| formula | case | theory | isotropic HFCC for ¹³C [MHz] | dipolar ¹³C hyperfine coupling constant T (A∥ = a_iso + 2T) [MHz] | atomic spin population (Voronoi partitioning) [electrons] |
|---|---|---|---|---|---|
| 4H-SiC | Cr_Si, 4H polytype, charge +1, spin 1/2, on the hexagonal site of Si, about C1 symmetry, nucleus: C with 1 Cr at 1.89 Å and 3 Si at 1.91 Å, 1.89 Å from the atom with the most spin | PBEsol on HSE06 geometries | -17.7 | 2.65 | -0.017 |